Computed values

| compound | symmetry | method | result |
|---|---|---|---|
| Na2LaSbS4 | Imma | r²SCAN + SOC | valence-band spin-splitting energy 0.00 meV; valence-band spin-splitting strength αv 0.00 eV Å; conduction-band spin splitting 0.00 meV; CB spin-splitting coefficient α 0.00 eV Å |
| Y2Ti2SiO9 | C2/m | r²SCAN + SOC | valence-band spin-splitting energy 0.00 meV; valence-band spin-splitting strength αv 0.00 eV Å; conduction-band spin splitting 0.00 meV; CB spin-splitting coefficient α 0.00 eV Å |
| NH4PbCl3 | R3 | r²SCAN + SOC | valence-band spin-splitting energy 0.00 meV; valence-band spin-splitting strength αv 0.07 eV Å; conduction-band spin splitting 890 meV; CB spin-splitting coefficient α 2.8 eV Å |
| RbNaSc2Cl8 | R-3 | r²SCAN + SOC | valence-band spin-splitting energy 0.00 meV; valence-band spin-splitting strength αv 0.00 eV Å; conduction-band spin splitting 0.00 meV; CB spin-splitting coefficient α 0.00 eV Å |
| Li3OsH7 | Cm | r²SCAN + SOC | valence-band spin-splitting energy 35 meV; conduction-band spin splitting 100 meV |
| Li2PbI4 | C2/m | r²SCAN + SOC | valence-band spin-splitting energy 0.00 meV; valence-band spin-splitting strength αv 0.00 eV Å; conduction-band spin splitting 0.00 meV; CB spin-splitting coefficient α 0.00 eV Å |
| Sr(ClO2)2 | Ccce | r²SCAN + SOC | valence-band spin-splitting energy 0.00 meV; valence-band spin-splitting strength αv 0.00 eV Å; conduction-band spin splitting 0.00 meV; CB spin-splitting coefficient α 0.00 eV Å |
| C12H20AuF6N4Sb | P-1 | r²SCAN + SOC | valence-band spin-splitting energy 0.00 meV; valence-band spin-splitting strength αv 0.00 eV Å; conduction-band spin splitting 0.00 meV; CB spin-splitting coefficient α 0.00 eV Å |
| LiPtRhO4 | Imma | r²SCAN + SOC | valence-band spin-splitting energy 0.00 meV; valence-band spin-splitting strength αv 0.00 eV Å; conduction-band spin splitting 0.00 meV; CB spin-splitting coefficient α 0.00 eV Å |
| C12H19N3O4 | Pc | r²SCAN + SOC | valence-band spin-splitting energy 0.00 meV; conduction-band spin splitting 0.00 meV |
| SeF | P1 | r²SCAN + SOC | valence-band spin-splitting energy 180 meV; conduction-band spin splitting 7 meV; CB spin-splitting coefficient α 0.15 eV Å |
| Sr4RhNbO8 | Cmmm | r²SCAN + SOC | valence-band spin-splitting energy 0.00 meV; valence-band spin-splitting strength αv 0.00 eV Å; conduction-band spin splitting 0.00 meV; CB spin-splitting coefficient α 0.00 eV Å |